First-principles data

Nb3Ir in contact with c-BN(110) | r2SCAN with HSE06 band edges (remark: this method failed its lab check) | electron barrier 2.84 eV | hole barrier 2.95 eV
Cd in contact with AlAs(110) | r2SCAN with HSE06 band edges (remark: this method failed a lab check: a barrier's change between two contacts on one III–V crystal; this method failed a lab check: a barrier's change between two nitrides or other such compounds on Si or Ge) | electron barrier 1.15 eV | hole barrier 0.84 eV
Pt3Ga on InAlAs2(001) | r2SCAN with HSE06 band edges (remark: this method failed its lab check) | electron barrier 0.75 eV | hole barrier 0.61 eV
TiRu on O-terminated diamond(001) | r2SCAN with HSE06 band edges (remark: this method failed its lab check) | electron barrier 3.80 eV | hole barrier 1.50 eV
NiAl in contact with AlN(0001) | r2SCAN with HSE06 band edges (remark: this method failed its lab check) | electron barrier 2.58 eV | hole barrier 3.03 eV
NdHg(100)/Sb2S3(100) | r2SCAN+rVV10 with HSE06 band edges (remark: this method failed a lab check: a barrier's change between two metals on one substrate; 4f levels left out) | electron barrier 0.59 eV | hole barrier 1.19 eV
TaRh3 in contact with GaN(000-1) | r2SCAN with HSE06 band edges (remark: this method failed its lab check) | electron barrier 1.24 eV | hole barrier 1.91 eV
Pm-3m ZrIr3(111) on P63/mmc WSe2(0001) | r2SCAN+rVV10 with HSE06 band edges (remark: this method failed a lab check: a barrier's change between two metals on one substrate) | electron barrier 0.40 eV | hole barrier 1.01 eV
YCu2 on 4H-SiC(000-1) | r2SCAN with HSE06 band edges (remark: this method failed its lab check) | electron barrier 2.02 eV | hole barrier 1.11 eV
Sc in contact with β-Ga2O3(010) | r2SCAN with HSE06 band edges (remark: this method failed its lab check) | electron barrier 0.03 eV | hole barrier 4.16 eV
Yb(100)/SnO(001) | r2SCAN+rVV10 with HSE06 band edges (remark: this method failed a lab check: a barrier's change between two metals on one substrate) | electron barrier -0.06 eV | hole barrier 0.30 eV
VNi2 in contact with 4H-SiC(0001) | r2SCAN with HSE06 band edges (remark: this method failed its lab check) | electron barrier 1.42 eV | hole barrier 1.72 eV
Ag(111)/polar orthorhombic hafnia-structured HfO2(210) stack | r2SCAN+rVV10 with HSE06 band edges | electron barrier 2.69 eV
Yb3Si5 in contact with AlP(110) | r2SCAN with HSE06 band edges (remark: this method failed a lab check: a barrier's change between two contacts on one III–V crystal; this method failed a lab check: a barrier's change between two nitrides or other such compounds on Si or Ge) | electron barrier 0.41 eV | hole barrier 1.85 eV
K(110)/Mg-terminated KMgF3(001) stack | r2SCAN+rVV10 with HSE06 band edges | electron barrier 1.79 eV
Mo2B(101)/MgI2(0001) | r2SCAN+rVV10 with HSE06 band edges (remark: this method failed a lab check: a barrier's change between two metals on one substrate) | electron barrier 0.46 eV | hole barrier 3.68 eV
monolayer PdSe2 on Cd(10-10) | r2SCAN+rVV10 with HSE06 band edges (remark: this method failed a lab check: a barrier's change between two contacts, against spectra) | electron barrier 0.663 eV | hole barrier 1.582 eV
monolayer SnO on Pt3Sn(111) | r2SCAN+rVV10 with HSE06 band edges (remark: this method failed a lab check: a barrier's change between two contacts, against spectra) | electron barrier 1.52 eV | hole barrier 2.469 eV
P63/mmc C(0001) on P-1 In4Sn3O12(001) | r2SCAN+rVV10 with HSE06 band edges (remark: this method failed a lab check: a barrier's change between two metals on one substrate) | electron barrier -0.11 eV | hole barrier 2.89 eV
NbGe2 in contact with AlP(001) | r2SCAN with HSE06 band edges (remark: this method failed a lab check: a barrier's change between two contacts on one III–V crystal; this method failed a lab check: a barrier's change between two nitrides or other such compounds on Si or Ge) | electron barrier 0.55 eV | hole barrier 1.71 eV
Ti(10-11)/Zn2SnO4(101) [spinel (111)] | r2SCAN+rVV10 with HSE06 band edges (remark: this method failed a lab check: a barrier's change between two metals on one substrate) | electron barrier -0.32 eV | hole barrier 3.14 eV
Pd(111)/CaZn2P2(0001) | r2SCAN+rVV10 with HSE06 band edges (remark: this method failed a lab check: a barrier's change between two metals on one substrate) | electron barrier 0.81 eV | hole barrier 0.69 eV
Pd7Se4(010)/PtF4(110) | r2SCAN+rVV10 with HSE06 band edges (remark: this method failed a lab check: a barrier's change between two metals on one substrate) | electron barrier 0.85 eV | hole barrier 2.45 eV
Mg3La in contact with 6H-SiC(0001) | r2SCAN with HSE06 band edges (remark: this method failed its lab check) | electron barrier 0.90 eV | hole barrier 2.00 eV
Pbam Ru5Si3(110) on Pnma MoO3(100) | r2SCAN+rVV10 with HSE06 band edges (remark: this method failed a lab check: a barrier's change between two metals on one substrate) | electron barrier 0.27 eV | hole barrier 2.93 eV
TaSi2 in contact with c-BN(001) | r2SCAN with HSE06 band edges (remark: this method failed its lab check) | electron barrier 2.67 eV | hole barrier 3.12 eV
Mo on BP(001) | r2SCAN with HSE06 band edges (remark: this method failed a lab check: a barrier's change between two contacts on one III–V crystal; this method failed a lab check: a barrier's change between two nitrides or other such compounds on Si or Ge) | electron barrier 1.57 eV | hole barrier 0.37 eV
Hf3Rh5 in contact with InGaP2(110) | r2SCAN with HSE06 band edges (remark: this method failed its lab check) | electron barrier 1.05 eV | hole barrier 0.69 eV
amorphous Ga2Zr2O7 on InGaAs2 | r2SCAN with hybrid band edges (remark: a learned potential made the glass; this method failed its lab check) | electron barrier 2.18 eV | hole barrier 2.948 eV
Ag3Sn(001)/Sm2O2Se(01-11) | r2SCAN+rVV10 with HSE06 band edges (remark: this method failed a lab check: a barrier's change between two metals on one substrate; 4f levels left out) | electron barrier 1.68 eV | hole barrier 1.29 eV
Sc_Ni at the NiSi2(110)/Si(110) interface, 1.59·10¹⁴ at./cm² | r2SCAN (remark: another sort of site lies lower; a lone dopant may differ; an idealized interface; this method failed its lab check) | electron barrier 0.17 eV | hole barrier 0.61 eV
PdSn4 on 4H-SiC(0001) | r2SCAN with HSE06 band edges (remark: this method failed its lab check) | electron barrier 1.54 eV | hole barrier 1.59 eV